BaAg4Se3 in Cmcm | PBEsol | volume 23 Å^3/atom